With HSE06, we obtain for B in an interstitial position in gallium antimonide (remark: a lower state may be missing; this method missed its lab check) a lowest stable charge of -1 e.
With HSE06, we obtain for Ti3AuH3 (Pm-3n, #223) (relaxed using the r2SCAN functional) a ballistic conductance per area (across the (001) plane) of 0.233 ×10¹⁵ S/m², a ballistic conductance per area (across the (110) plane) of 0.242 ×10¹⁵ S/m² and a ballistic conductance per area (across the (111) plane) of 0.247 ×10¹⁵ S/m².
Calculations on the gas-phase ligand substitution of ScBr3 with SiH3N(CH3)2, giving Sc(N(CH3)2)Br2 and releasing SiH3Br with collision-limit rate theory on ωB97M-V//ωB97X-D3(BJ) (remark: not checked against measurements; no saddle was found, and the real rate may be far lower; the pair may be trapped as a complex) yield a log10 of an upper bound on the rate constant in cm³ molecule⁻¹ s⁻¹ (100 °C, high-pressure limit) of -15.4, a log10 of an upper bound on the rate constant in cm³ molecule⁻¹ s⁻¹ (200 °C, high-pressure limit) of -14.2, a log10 of an upper bound on the rate constant in cm³ molecule⁻¹ s⁻¹ (300 °C, high-pressure limit) of -13.4 and a log10 of an upper bound on the rate constant in cm³ molecule⁻¹ s⁻¹ (400 °C, high-pressure limit) of -12.8.
With PBEsol, we obtain for the band of the scissor of NH2 bonded to Si (3 modes per cell) at the reacting site before the step N-H* + HfCp(NMe2)3 → N-Hf(C5H5)(NMe2)2* + HNMe2 on β-Si3N4(0001) with 6.0 NH2 and 6.0 NH per nm² (1.5 nm² cell) (remark: not checked against measurements; rough, from few k-points) an infrared intensity (per cell, summed over both in-plane directions) of 33 km/mol.
With r²SCAN+rVV10, we obtain for AlCl3 on Si(111) terminated by one F atom per surface Si atom (associative (non-dissociative) adsorption at 0.87 nm⁻²) (remark: not checked against measurements; an idealized termination; counts from the monomer, though the vapour can be largely dimers) an adsorption energy (negative if bound) of -0.59 eV.
With r²SCAN on r²SCAN+rVV10 geometries, we obtain for an O atom (in C6H18N3O3Zr; bonded to H and O; accepting an H bond from O, donating an H bond to O) of the adsorbed product of the step O-Zr(NMe2)3* + O3 → O-Zr(NMe2)2(NMeCH2-OOOH)* (earlier: Zr(NMe2)4 binds at O-H and loses NMe2 as HNMe2) on hydroxylated monoclinic ZrO2(-111), with 4.5 bridging OH per nm² (coverage 0.75 per nm²) (remark: the product may have lower forms; less sure, as electrons probably drifted into a level that the hole pulls down) a Bader charge of O (with the core hole, counting its charge) of -0.48 e and an adsorbate's gain of Bader electrons with the core hole (which overstates the charge transfer) of 0.20.
Calculations on a 3-layer stack of GaS in AbbA BaaB AbbA stacking (atomic planes listed from the bottom, A/B/C for anions and a/b/c for cations) with HSE06-D3(BJ) on r²SCAN+rVV10 geometries (remark: not checked against measurements) yield an electrostatic potential step (vacuum above minus below) of 0.0 mV and an out-of-plane 2D polarization (positive upward) of 0.000 pC/m.
With HISS, we obtain for oxygen vacancy in 2:3:1 amorphous In-Ga-Zn oxide (In:Ga:Zn cation ratio) (number of atoms: 174, sample index: 3) (remark: a learned potential made the glass; not checked against measurements) a long-range migration barrier from the deepest site (charge +2) of 1.67 eV.
With r2SCAN, we obtain for an O atom (bonded to 2 In and 1 Ga; to 2 In and 2 Ga without the defect; 3.27 Å from the defect) at an O vacancy (charge +2; the missing O was bonded to 1 Ga and 3 Zn; nearest metals Zn at 2.1 Å, Zn at 2.6 Å, Zn at 2.7 Å, Ga at 2.9 Å and In at 3.5 Å) in amorphous form of InGaZnO4 (remark: not checked against measurements; a learned potential made the glass; without the cell's charged background, about 0.2 eV higher per unit of positive charge; with the core hole its sign may differ) an initial-state O 1s binding-energy shift (relative to its element's mean in the defect-free film) of -0.09 eV and an initial-state O 1s binding-energy shift (relative to the same atom without the defect) of 0.00 eV.
Calculations on the surface reaction CH3CCHC_ads → CH2CCHC_ads + H_ads on single-crystal Ni(111) with rev-vdW-DF2 yield a C-H distance in the transition state (breaking bond) of 1.56 Å, a magnitude of the transition state's imaginary frequency (rigid slab) of 917 cm-1, a net Bader charge on the adsorbate in the transition state of -0.76 e and a zero-point correction to the forward barrier of -0.14 eV.
With r²SCAN with semicore states, we obtain for a Ga atom (bonded to 4 O at 1.81 to 1.92 Å) in amorphous In-Ga-Zn-O (In:Ga:Zn = 1:4:1) (pristine structure from quench run 2) (remark: such values missed their lab check; a learned potential made the glass) a quadrupole coupling C_Q of ⁷¹Ga of 21.6 MHz.
Calculations on an In atom (bonded to 4 O at 2.04 to 2.13 Å) in amorphous In-Ga-Zn-O (In:Ga:Zn = 4:1:1) (pristine structure from quench run 1) with r2SCAN (remark: such values missed their lab check, which had only other elements; a learned potential made the glass) yield a quadrupole coupling C_Q of ¹¹⁵In of -256 MHz and a field-gradient asymmetry η of 0.79.
Calculations on the reaction Si-C + HCl → Si-Cl + H-C of one molecule with one Si-C bond in hydrogenated amorphous silicon carbonitride (a-SiCN:H, 39 at.% H, Si36N22C28H54 cell) (at one 1.89 Å bond picked for a low transition state and for a low product, with the attacked Si bonded to 1 H, 1 N and 2 C, and the leaving C to 1 H and 3 Si at angles of 90°, 110° and 146° to the bond) with transition-state theory on r²SCAN+rVV10 (remark: not checked against measurements; the glass is a bond-switching model; may be several orders of magnitude too high; the highest of 2 saddles; no tunnelling or back reaction) yield a log10 of the rate constant in s⁻¹ (once the molecule is beside the bond, 25 °C) of -2.8 and a log10 of the rate per bond in s⁻¹ (in equilibrium with the gas at 1 bar, 25 °C) of -2.9.
With r²SCAN-D4//ωB97X-D3(BJ), we obtain for the gas-phase dissociation AgCl(C2H4) → AgCl + C2H4 (remark: not checked against measurements) a bond dissociation energy at 0 K of 1.34 eV.
With B2GP-PLYP-D3(BJ)//ωB97X-D3(BJ), we obtain for the gas-phase ion-pair formation e⁻ + P(vinyl)2 → P(vinyl)⁻ (rearranged) + C2H3⁺ + e⁻ (remark: not checked against measurements) a thermochemical threshold energy at 0 K of 10.99 eV.
With rev-vdW-DF2, we obtain for the band of the bend of OH bonded to Si (mixed with the motion of the slab's own bonds; Si-O stretch of OH bonded to Si; the 2nd highest in wavenumber of 3 such; one mode per cell) at the reacting site after the step O-H* + SiMe3Cl → O-SiMe3* + HCl on amorphous SiO2 with 4.1 OH per nm² (1.5 nm² cell) (remark: not checked against measurements; one small patch, and a learned potential made the glass; the product may have lower forms) an infrared intensity (per cell, field normal to the surface) of 0.8 km/mol.
Calculations on an I atom (bonded to Si, and to Co of the surface) of intact adsorbed SiH2I2 on clean Si-Co-Si trilayer-terminated CoSi2(111) (θ = 0.91 nm⁻²) with PBEsol ΔSCF on r²SCAN+rVV10 geometries (remark: its lab check passed, but had no case like this; at best metastable, as a reacted form is lower) yield a core-level I 3d5/2 binding energy (from the Fermi level, calibrated to one measured line) of 620.44 eV.
With scalar-relativistic ωB97M-V, we obtain for a pair of neutral V and Tc atoms in vacuum (lowest-energy state found, with respect to the isolated atoms) (remark: not checked against measurements) an interaction energy (0.6 Å apart) of 934.7 eV, an interaction energy (0.7 Å apart) of 523.4 eV, an interaction energy (0.8 Å apart) of 289.8 eV, an interaction energy (0.9 Å apart) of 163.7 eV, an interaction energy (1 Å apart) of 93.56 eV and an interaction energy (1.1 Å apart) of 52.80 eV.
With B2GP-PLYP-D3(BJ)//ωB97X-D3(BJ), we obtain for gaseous MoOI2 (name: diiodooxomolybdenum) (remark: not checked against measurements; spin-contaminated) a vertical ionization energy of 8.60 eV.
Calculations on the reaction Al (adatom) + Si (top layer) → Al (top layer) + Si (adatom) (incorporation of an adatom) on clean Si(001)-2×1, strained by +1.5% in its plane (2.44 nm² cell) with r²SCAN+rVV10 (remark: not checked against measurements; includes a change in the dimers' buckling and spins) yield an incorporation energy (negative if favourable) of -0.16 eV.
Calculations on solid Co(C6H12N3S2)3 (C6H12N3S2 has SMILES CN(C)C(=S)N=C([S-])N(C)C) (molecular crystal, space group Pca21, 4 formula units per primitive cell) with r²SCAN+rVV10//rev-vdW-DF2 (remark: the same calculation in rev-vdW-DF2 missed its lab check on differences between like compounds; melting and decomposition are ignored; a very soft mode may overstate the entropy and pressure) yield a log10 of the vapor pressure in Pa (25 °C) of -20.5, a log10 of the vapor pressure in Pa (300 °C) of -0.5, a log10 of the vapor pressure in Pa (350 °C) of 1.2, a log10 of the vapor pressure in Pa (400 °C) of 2.6 and a sublimation temperature at a vapor pressure of 1 Torr of 655 K.
With ωB97M-V/SMD//B3LYP-D4, we obtain for the aqueous cleavage of the Si-O bond of Si(NHSiH3)2(OH)-OSiH3 (a cluster model of silicon oxynitride) by H3PO4 (3 further explicit waters, etchant at 1 mol/L, associative path) (remark: this method missed its lab check) a gas-phase electronic part of the Gibbs energy barrier at 25 °C of -44.1 kJ/mol, a continuum solvation part of the Gibbs energy barrier at 25 °C of 6.8 kJ/mol, a zero-point part of the Gibbs energy barrier at 25 °C of 26.8 kJ/mol, a thermal enthalpy part of the Gibbs energy barrier at 25 °C of -8.6 kJ/mol and an entropic (-TΔS) part of the Gibbs energy barrier at 25 °C of 78.5 kJ/mol.
Calculations on a Ni-on-Ti substitution in tetragonal barium titanate (P4mm, #99) with r²SCAN with HSE06 band edges (remark: the perfect host is probably unstable at 0 K; such peaks were too low in GaN; this method missed its lab check on levels) yield an emission peak if radiative (electron capture at charge 0) of 1.11 eV.
Calculations on gas-phase fragmentation of the GeF2Br2⁻ anion to Br⁻ and neutral GeF2Br with ωB97M-V//ωB97X-D3(BJ) (remark: not checked against measurements) yield a dissociation energy at 0 K of 2.08 eV.
With r²SCAN + T-matrix and Boltzmann transport, we obtain for a H-on-P substitution in zinc-blende aluminum phosphide (F-43m, #216) (off-centre H configuration, q = +2, n_def = 1 × 10^20 cm^-3, phonon–electron scattering omitted) (remark: this method missed its lab check on dopants that give free carriers; the defect's scattering is probably a little low) a mean phonon-defect scattering rate (1 THz) of 0.48 ns⁻¹, a mean phonon-defect scattering rate (1.5 THz) of 2.7 ns⁻¹, a mean phonon-defect scattering rate (2 THz) of 11 ns⁻¹, a mean phonon-defect scattering rate (3 THz) of 95 ns⁻¹, a mean phonon-defect scattering rate (4 THz) of 140 ns⁻¹ and a mean phonon-defect scattering rate (6 THz) of 110 ns⁻¹.
With scalar-relativistic Hartree-Fock, we obtain for a pair of neutral Fe and Br atoms in vacuum (lowest-energy state found, with respect to the isolated atoms) (remark: not checked against measurements) an interaction energy (0.6 Å apart) of 834.3 eV, an interaction energy (0.7 Å apart) of 492.8 eV, an interaction energy (0.8 Å apart) of 296.5 eV, an interaction energy (0.9 Å apart) of 181.1 eV, an interaction energy (1 Å apart) of 113.9 eV and an interaction energy (1.1 Å apart) of 72.89 eV.
With r²SCAN+rVV10 on r²SCAN geometries, we obtain for one impact of a neutral 8 eV He atom on clean W(100) surface (incident along the normal, on a line that passes 1.87 Å from W at the top and 1.94 Å from W at the top, slab at 0 K, at the moment of the greatest force on the projectile) (remark: not checked against measurements; one trajectory, not a mean) a potential energy (relative to the slab at rest and the projectile far away) of 7.50 eV.
Calculations on Ta ad-cluster of 6 atoms on Ti(0001) (energetically best mounded or standing shape) with PBEsol (remark: the program warned about an electronic state; the slab's magnetism may be an artefact) yield a shortest Ta-Ta distance within the cluster of 2.62 Å, a shortest distance to a surface Ti atom of 2.51 Å, a net Hirshfeld spin moment on the cluster of 0.0 μB and an adhesion energy against the free cluster frozen in this shape (positive if bound) of 20.61 eV.
With r²SCAN+rVV10, we obtain for the etch step *Ga + *AsH2 + HF(g) → *Ga-F + AsH3(g) (HF turning AsH2 into AsH3; once the site has reacted with 1 HF) on GaAs(110), with one OH on each top Ga and one H on each top As (1.35 nm^2 surface supercell) (remark: the surface is metastable, as it has a lower form) a zero-point correction to the adsorption energy before reaction of 0.07 eV.
With optB88-vdW//r²SCAN+rVV10, we obtain for the reaction O-H* + Hf(OtBu)4 → O-Hf(OtBu)3* + tBuOH (Hf(OtBu)4 = tetrakis(tert-butoxo)hafnium) at a full inhibitor layer of acetylacetone (enol) (bound by Hacac + OH* → C5H7O2* + H2O; 3.3 per nm²), less one molecule per cell, on amorphous HfO2 with 6.7 OH per nm² (1.19 nm² cell) (remark: not checked against measurements; a surface atom is drawn up, over an unknown barrier; an unconfirmed saddle; one patch of a glass that a learned potential made) a transition-state energy (relative to the separated reactants) of 0.57 eV and a shift of the transition-state energy by the inhibitor (inhibited less uninhibited surface, each at its best site) of 2.62 eV.
With RPBE on rescaled r²SCAN geometries, we obtain for the Si-H pair (Si on Cu's site and interstitial H) in copper (Fm-3m, #225) (108-site cell, d_pair = 3.99 Å, 1 host neighbor in common, CN(H–Cu) = 6) (remark: not checked against measurements) a binding energy (positive if they attract) of 0.001 eV.
Calculations on an O atom (bonded to 1 In, 1 Ga and 1 Zn; 3.90 Å from the defect) at interstitial H (charge +1; as a hydroxyl; nearest metals In at 2.6 Å, In at 2.8 Å, Ga at 2.8 Å, In at 2.9 Å and Ga at 3.1 Å) in amorphous In-Ga-Zn-O (In:Ga:Zn = 2:1:1) with r2SCAN (remark: such values missed their lab check; a learned potential made the glass) yield a quadrupole coupling C_Q of ¹⁷O of 5.21 MHz and a field-gradient asymmetry η of 0.16.